Within GGA-PBEsol, SiGe in P21/m (-2% biaxial strain in the (001) plane) is found to have a mean atomic volume of 20.7 Å^3/atom.

Within SevenNet-l3i5 (machine-learned potential), PtCo2Al6 in P4/mmm (at 4 GPa) is found to have a mean atomic volume of 15.3 Å^3/atom.